Computed values

Task: estimate the ωB97M-V/SMD//B3LYP-D4 result for HF-induced splitting of Si(GeH3)2(OH)-GeH3 (SiGe model cluster) at its Si–Ge bond under aqueous conditions (with 3 extra explicit water molecules and 1 M etchant, via an associative route) (remark: this method missed its lab check).
Answer: Gibbs energy of the reactant complex relative to the separated reactants (25 °C) 21.4 kJ/mol, Gibbs energy of the first intermediate relative to the separated reactants (adduct, 25 °C) 58.3 kJ/mol, Gibbs energy of the second transition state relative to the separated reactants (Si-Ge breaks, 25 °C) 71.9 kJ/mol, Gibbs energy of the second intermediate relative to the separated reactants (with the bond broken and a new group on the center, 25 °C) 64.3 kJ/mol and Gibbs energy of the product complex relative to the separated reactants (25 °C) -73.4 kJ/mol

Q: What does r2SCAN+rVV10 give for the H2S/GaAs(110) adsorption system with a bare substrate (adsorbed without dissociation, 0.74/nm²)?
A: The shortest bond from adsorbate S to surface Ga is 2.51 Å and the largest change in S-H bond length on adsorption is 0.029 Å.

Task: estimate the PBEsol + Kubo-Greenwood result for a random distribution of H on the N sublattice of tantalum(III) nitride [Fm-3m] (2.9 defects per 100 lattice sites, i.e. 6% of the N sublattice, static lattice, directionally averaged) (remark: not checked against measurements; may be somewhat high, as the method gives the perfect crystal a resistivity too; the perfect host distorts too; part may come from the host's own distortion).
Answer: residual resistivity 57.9 μΩ cm and residual resistivity per defect concentration 20 μΩ cm per % of sites

Task: estimate the DFT (r2SCAN) result for an In atom (with a share of the trapped electrons; neighbours O at 2.11, 2.18, 2.18 and 2.30 Å; nearest metal In at 2.89 Å; 2.71 Å from the defect) at interstitial H (charge -1; as a hydroxyl; nearest metals Ga at 2.4 Å, Ga at 2.7 Å, In at 2.7 Å, Ga at 2.8 Å and Ga at 3.1 Å) in amorphous oxide with a metal composition of In:Ga:Zn = 2:1:1 (remark: such values missed their lab check, which had only other elements; a learned potential made the glass; the structure isn't a minimum in HSE06; it may ionize in a larger cell; metals trap two of the electrons, and in HSE06 such forms are almost never as stable as charge +1).
Answer: quadrupole coupling C_Q of ¹¹⁵In 256 MHz and field-gradient asymmetry η 0.50

Q: What does transition-state theory on HSE06-D3(BJ)//r2SCAN+rVV10 give for the reaction O-H* + SiH(NMe2)3 → O-SiH(NMe2)2* + HNMe2 (SiH(NMe2)3 = tris(dimethylamino)silane) on methylated amorphous SiO2 (a model of SiOCH), with 2.8 Si-CH3 and 1.4 OH per nm² (1.45 nm² cell, gas at 10 Pa) (remark: r2SCAN+rVV10 missed its lab check on sticking probabilities; a higher saddle may lie on the way; one patch of a glass that a learned potential made; the slab may have a lower form)?
A: The Arrhenius activation energy of the reaction from the adsorbed state (250 °C) is 0.59 eV, the log10 of the rate constant of the reaction from the adsorbed state in s⁻¹ (250 °C) is 5.6, the log10 of the reverse rate constant in s⁻¹ (250 °C) is 10.4 and the log10 of the reaction probability per collision (250 °C) is -5.0.

Task: estimate the ωB97M-V/C-PCM//B3LYP-D4 result for the aqueous oxidation of the Si-H bond of Si(OSiH3)(SiH3)(OH)-H (a cluster model of silicon with oxygen) by HO2⁻ (3 further explicit waters, etchant at 1 mol/L, multistep oxidation) (remark: this method missed its lab check; probably too high, as this functional overestimates saddles with a long O-O bond).
Answer: Gibbs energy barrier at 25 °C (largest rise from the reactants or any minimum reached first) 59.1 kJ/mol and log10 of the Eyring rate per bond in s⁻¹ (25 °C, 1 mol/L of etchant) 2.4

Q: What does ωB97X-D3(BJ) give for gaseous ZnHEt⁺ (doublet, cation of: ethylhydridozinc)?
A: The Hirshfeld charge on the Zn atom is 0.66 e, the Hirshfeld charge on the lone H on the central Zn is -0.04 e, the Hirshfeld charge on the ethyl ligand is 0.38 e, the Hirshfeld spin population on the Zn atom is 0.16, the Hirshfeld spin population on the lone H on the central Zn is 0.11 and the Hirshfeld spin population on the ethyl ligand is 0.73.

Q: What does r2SCAN+rVV10//rev-vdW-DF2 give for the reaction IrH(PF3)4(g) + 2 SiH3Cl(g) → IrSi(s) + 4 PF3(g) + SiCl2(g) + 7/2 H2(g) (remark: this method missed its lab check, putting depositions too far uphill)?
A: The electronic reaction energy is 3.09 eV, the reaction free energy with each gas at 1 bar (200 °C) is -1.03 eV, the reaction free energy with each gas at 1 bar (300 °C) is -1.80 eV and the reaction free energy with each gas at 1 bar (400 °C) is -2.56 eV.

Q: What does DFT (r2SCAN) give for F on C's site next to a vacancy of Si in 4H-SiC [P63mc] (in its lowest form at each charge) (remark: its two charges lie on unlike sites or axes; not checked against measurements)?
A: The transition level above valence band (+1/0) is 1.36 eV, the pressure coefficient of the transition level's height above the valence band (+1/0) is 3 meV/GPa and the pressure coefficient of the transition level's depth below the conduction band (+1/0) is 0 meV/GPa.

Task: estimate the rev-vdW-DF2//r2SCAN+rVV10 result for the reaction C3H9OSi* + H2 → C3H10OSi + H* at a full inhibitor layer of chlorotrimethylsilane (bound by SiMe3Cl + H* → SiC3H9* + HCl; 2.7 per nm²) on amorphous Al2O3 surface with an OH density of 7.2 nm⁻² (1.11 nm² surface unit cell) (remark: r2SCAN+rVV10 missed its lab check on layers' densities and losses; one patch of a glass that a learned potential made; other bonds change too; the slab has a lower form).
Answer: reaction energy (from the separated reactants to the adsorbed products) 1.03 eV, reaction energy (from the separated reactants to the separated products) 2.12 eV and desorption energy of the gaseous product 1.09 eV

Q: What does DFT (r2SCAN) give for the shifted antiphase boundary (APB) on the (110) plane of aluminium antimonide [F-43m] (after a lateral shift from the ideal structure) (remark: not checked against measurements)?
A: The fault energy is 528 mJ/m².

Task: estimate the r2SCAN+rVV10 result for the interface of SiO2 on Si0.5Ge0.5(001) (strained to match Si) with a nearby Si dangling bond whose three back bonds go to Ge, O and Si (0.7 Å into the Si0.5Ge0.5 from interface 2, total charge 0, reaction: Si• + H2O → Si-OH + H) (remark: one path at one site in one model; the released atom ends up bonded, not free; not checked against measurements).
Answer: forward barrier 0.12 eV